Crystal	Space group	Functional	Volume [Å³/atom]
CsBaYF6 (cesium barium yttrium fluoride)	R3	DFT-HSE06	28
SrGe6	Cmcm	DFT-r2SCAN	23